[DFT-r2SCAN] orthorhombic Ni3Li3Ga2 [#47]: lowest optical phonon at the zone centre (negative if imaginary) = 127.8 cm⁻¹
[HISS] trigonal HfMoSi2C4 [#156], fixed TiMoSi2C4 cell: density of states within about 0.2 eV of the Fermi level = 0.130 states/eV per atom
[DFT-r2SCAN] tetragonal CdMnOS [#129] (remark: not the ground state): density of states within about 0.2 eV of the Fermi level = 0.237 states/eV per atom, spin polarisation near the Fermi level = 54.38 %, largest spin moment on one atom = 4.242 μB
[r2SCAN0] GeSi2 [P-3m1], -1.2% biaxial strain in the (0001) plane: calculated smallest direct gap = 2.265 eV
[SCAN0] orthorhombic BaLuCuS2Se [#63]: calculated smallest direct gap = 3.010 eV
[DFT-r2SCAN] Si5CSn4 [R3m], +1% biaxial strain in the (11-20) plane: density of states within about 0.2 eV of the Fermi level = 0.065 states/eV per atom, energy relative to the unstrained cell = 2.331 meV/atom, mean in-plane stress, positive in tension = 1.590 GPa
[rMS-RPBEl] trigonal AgGaP2Se6 [#163] (remark: doubtful: it includes the strain energy of another functional's geometry): formation energy = -0.14 eV per atom
[DFT-r2SCAN] Ta3Pd2PtIn3 [P-62m]: density of states within about 0.2 eV of the Fermi level = 0.622 states/eV per atom